Simulation summary

Within PET-MAD-S 1.6 (machine-learned potential), Sc<sub>2</sub>TaBiO<sub>8</sub> [I-4] (remark: without LO-TO splitting) is found to have a highest phonon wavenumber at q = 0 (without LO–TO splitting) of 783 1/cm.

Within GGA-PBEsol, a nanosheet of ordered SnS<sub>1.5</sub>Se<sub>0.5</sub> (at the lattice parameters of W<sub>2</sub>S<sub>3</sub>Se) is found to have an average nearest-neighbour interatomic distance of 2.492 Å, a distance between the outermost atomic planes of 6.152 Å and a Sn-site bond length averaged over the 6 nearest neighbours of 2.600 Å.

Within MACE-MPA-0 (machine-learned potential), Th<sub>2</sub>Fe<sub>17</sub> [R-3m] is found to have a G<sub>VRH</sub> of 52.26 GPa, a Hill Young's modulus E<sub>H</sub> of 137.2 GPa, a single-crystal elastic constant C11 of 183.5 GPa, a single-crystal elastic constant C12 of 94.59 GPa, a single-crystal elastic constant C13 of 84.16 GPa and a single-crystal elastic constant C33 of 208.3 GPa.

Within SevenNet-0 (machine-learned potential), Zr<sub>2</sub>NSe [P4/mmm] (remark: without LO-TO splitting) is found to have a highest phonon wavenumber at q = 0 (without LO–TO splitting) of 331 1/cm.